a mean-field microkinetic model on r2SCAN+rVV10//rev-vdW-DF2 (worse than guessing on published processes) gives the MoH2(EtCp)2/CH3CH(CH3)OH thermal ALD process for Mo on Mo(110) (doses: 10 Pa for 2 s then 100 Pa for 10 s, with 5 s purges) (remark: this model missed its lab check; the precursor already loosens a ligand as it lands; the model has no sink for the precursor's carbon, so any that stays limits growth; no growth of Mo, with solid C favoured; that may be false, as this functional puts deposition too far uphill) a net per-cycle Mo growth at 100 °C of 0.00 atoms/nm², a net per-cycle Mo growth at 300 °C of 0.00 atoms/nm² and a net per-cycle Mo growth at 400 °C of 0.00 atoms/nm².
a mean-field microkinetic model on rev-vdW-DF2 (worse than guessing on published processes) predicts that thermal atomic layer deposition of MoSi2 from MoF5, followed by SiHCl3 and then H2, on the Si-terminated (112) surface of tetragonal MoSi2 (doses: 10 Pa for 2 s then 100 Pa for 10 s then 100 Pa for 10 s, with 5 s purges) (remark: this model missed its lab check; growth from the precursor alone may be false; saturation is unsure, as dense layers rebuild the surface; by-products leave only because the model's crowding weakens their binding; unlimited, CVD-like growth from an endless supply of gas, off the film's composition) has a net per-cycle Mo growth at 200 °C of 2000 atoms/nm², a net per-cycle Si growth at 200 °C of 0.00 atoms/nm², a net per-cycle Mo growth at 300 °C of 660 atoms/nm², a net per-cycle Si growth at 300 °C of 0.00 atoms/nm², a net per-cycle Mo growth at 400 °C of 58 atoms/nm² and a net per-cycle Si growth at 400 °C of 0.00 atoms/nm².
a mean-field microkinetic model on r2SCAN+rVV10//rev-vdW-DF2 (worse than guessing on published processes) gives the three-pulse thermal ALD process for Mo3Si with MoO2Cl2 first, SiCl4 second and H2 third on Si-terminated Mo3Si(110) (doses: 10 Pa for 2 s then 100 Pa for 10 s then 100 Pa for 10 s, with 5 s purges) (remark: this model missed its lab check; saturation is unsure, as dense layers rebuild the surface; no growth of Mo3Si, with solid SiO2 favoured; that may be false, as this functional puts deposition too far uphill; not yet steady) a net per-cycle Mo growth at 200 °C of 0.055 atoms/nm² and a net per-cycle Si growth at 200 °C of 0.0059 atoms/nm².